CaOY2(10-14) surface (R-3m) by r²SCAN → work function Φ 3.08 eV
Au2CaSi(150) surface (Cmcm) by r²SCAN → work function Φ 4.06 eV
NiPt2Te2(010) surface (Ibam), spin-restricted by r2SCAN+rVV10 → work function Φ 4.58 eV
NTi3(11-23) surface (R-3c) by r²SCAN → work function Φ 4.04 eV
N3TiY2(10-12) surface (P-3m1) by r²SCAN → work function Φ 2.01 eV
Mg2Pt5Ge (Pbam), (201) surface by r²SCAN → work function Φ 4.79 eV
C3Mo2Ti2(001) surface (C2/m) by r²SCAN → work function Φ 3.75 eV
Ir3LiTi2(10-12) surface (P-3m1) by r²SCAN → work function Φ 3.61 eV
Ba2SrPd (Pnma), (031) surface by r²SCAN → work function Φ 2.54 eV
AuEuHg2(110) surface (Cmcm) by r²SCAN → work function Φ 3.76 eV
cubic Laves phase CaPt2(311) surface by r2SCAN+rVV10 → work function Φ 3.81 eV
Heusler Co2TiSn (Fm-3m), (110) surface by r²SCAN → work function Φ 4.49 eV
Fe3Al (Fm-3m), (331) surface by r²SCAN → work function Φ 4.33 eV
CGaTa3(011) surface (Cmcm) by r²SCAN → work function Φ 4.15 eV
Ir2NbTi(212) surface (P4/mmm) by r²SCAN → work function Φ 4.03 eV
antiperovskite NTi3Tl(110) surface by r²SCAN → work function Φ 3.67 eV
Zn3Zr(111) surface (Pm-3m) by r²SCAN → work function Φ 3.53 eV
TaNi5 (Cmmm), (131) surface, no spin by r²SCAN → work function Φ 4.98 eV
Mn2Pt5Ge (Pbam), (041) surface by r²SCAN → work function Φ 4.98 eV
Hf2ZrN2 (R-3m), (0001) surface by r2SCAN+rVV10 → work function Φ 4.74 eV
SrMg5 (P6/mmm), (11-20) surface by r²SCAN → work function Φ 3.43 eV
SbScZr(001) surface (P4/nmm) by r²SCAN → work function Φ 2.75 eV
AgLaSi2(131) surface (Cmcm) by PBEsol → work function Φ 4.10 eV
NbOs(111) surface (Pm-3m) by r²SCAN → work function Φ 3.81 eV